Calculated properties

## cubic ScTi3C4 (space group Pm-3m)
phonons alone in r2SCAN, at 300 K results
mean free path of electrons at 300 K in r2SCAN: 13.3 nm

## rhombohedral Au7InGa3Rh3O14 (space group R3)
r²SCAN results
density: 10.47 g/cm³
energy above competing phases: 30 meV/atom
cohesive energy: 4.27 eV/atom

## Rb2BaGeTe4 (space group P21212)
HSE06 results
calculated band gap: 1.47 eV

## orthorhombic distrontium germanide (space group Pnma)
HSE06 results
calculated least direct gap: 0.81 eV